{"formula": "S impurity in the Σ17 (410)/[001] symmetrical tilt grain boundary of fcc Cu", "case": "most stable interstitial site that displaces no host atom, one solute atom per 0.79 nm²", "xc": "r²SCAN", "remark": "this method missed its lab check", "segregation energy from a substitutional site in bulk Cu (negative if bound) [eV]": -0.63}